rhombohedral BaCa₂Mg₂In₂ (No. 166) | MACE-MPA-0 (machine-learned potential) | energy of formation -0.29 eV per atom
orthorhombic Li₂SnS₂Se (No. 36) | DFT (LDA) (remark: doubtful: it includes the strain energy of another functional's geometry) | energy of formation -0.92 eV per atom